First-principles data

crystal  space group  system  method  result
Al2Si2O7  C2/c  interstitial sodium atom (Na_{i})  the study of a defect (r²SCAN, against HSE06's band edges, with one trapped carrier's self-interaction removed)  E_form (mid-gap Fermi level, growth conditions favoring the defect) 1.11 eV; ΔEf of the interstitial (EF at mid-gap, μ of the pure element) -0.32 eV
Cu2CdSnSe3S  Cm  interstitial phosphorus atom (P_{i})  the study of a defect (r²SCAN, against HSE06's band edges)  E_form (mid-gap Fermi level, growth conditions favoring the defect) 2.17 eV; ΔEf of the interstitial (EF at mid-gap, μ of the pure element) 2.04 eV
InAl2As3  Cc  copper at the indium position (Cu_{In})  the study of a defect (r²SCAN+rVV10, against HSE06's band edges, with one trapped carrier's self-interaction removed)  E_form (mid-gap Fermi level, growth conditions favoring the defect) 0.99 eV; formation energy of the defect on its preferred site (Fermi level at midgap, most favourable chemical potentials) 0.99 eV
c-Zr3N4  I-43d  interstitial H  the study of a defect (r²SCAN, against HSE06's band edges)  E_form (mid-gap Fermi level, growth conditions favoring the defect) 1.40 eV
Cd4Se3S  Pmn21  antimony at the selenium position (Sb_{Se})  the study of a defect (r²SCAN+rVV10, against HSE06's band edges, with one trapped carrier's self-interaction removed)  E_form (mid-gap Fermi level, growth conditions favoring the defect) 1.28 eV
beta-Al2TiO5  Cmcm  Rh on Ti's site  the study of a defect (r²SCAN, against HSE06's band edges)  E_form (mid-gap Fermi level, growth conditions favoring the defect) 1.31 eV; formation energy of the defect on its preferred site (Fermi level at midgap, most favourable chemical potentials) 1.31 eV
4H-SiC  -  antimony at the silicon position (Sb_{Si})  the study of a defect (r²SCAN, against HSE06's band edges)  E_form (mid-gap Fermi level, growth conditions favoring the defect) 3.05 eV; formation energy of the defect on its preferred site (Fermi level at midgap, most favourable chemical potentials) 3.05 eV
MgCdTe2  P-4m2  copper at the magnesium position (Cu_{Mg})  the study of a defect (r²SCAN+rVV10, against HSE06's band edges, with one trapped carrier's self-interaction removed)  E_form (mid-gap Fermi level, growth conditions favoring the defect) 0.37 eV